Computed values

CaSrGe (space group P4/nmm, no. 129), (100)-oriented surface, thickness t = 12.2 Å by DFT-r2SCAN -> IP 2.88 eV
Ga4InPAs4 (space group R3m, no. 160), (11-20)-oriented surface, thickness t = 6.0 Å by r2SCAN+D3(BJ)-ATM -> IP 5.32 eV
CrLaF6 (space group Fm-3m, no. 225), (001)-oriented surface, thickness t = 4.2 Å by HSE12s -> IP 8.36 eV
InNaFr2F6 (space group Fm-3m, no. 225), (110)-oriented surface, thickness t = 12.7 Å by DFT-PBEsol -> IP 7.58 eV
URb2O4 (space group I4/mmm, no. 139), (100)-oriented surface, thickness t = 10.8 Å by DFT-PBEsol -> IP 3.41 eV
ZnSnS2 (space group Cm, no. 8), freestanding sheet, 3 layers thick by MS-PBEl (remark: doubtful) -> IP 5.85 eV
β-TaNO, (100)-oriented surface, thickness t = 14.7 Å by HSEsol -> IP 7.65 eV
KCs4H5 (space group R-3m, no. 166), (11-20)-oriented surface, thickness t = 6.5 Å by N12-SX -> IP 3.27 eV
Al3Ga2InP6 (space group C2, no. 5), (100)-oriented surface, thickness t = 17.6 Å by DFT (LDA) -> IP 5.67 eV
GaSF, Ga-site Sn in a sheet, 1/12 substitution by DFT-PBEsol (remark: doubtful) -> IP 6.25 eV
SrBaO2 (space group P-6m2, no. 187), (11-20)-oriented surface, thickness t = 3.6 Å by DFT-HSE06 -> IP 2.67 eV
B4PAs2Sb (space group Cm, no. 8), (010)-oriented surface, thickness t = 6.8 Å by EV93 -> IP 4.94 eV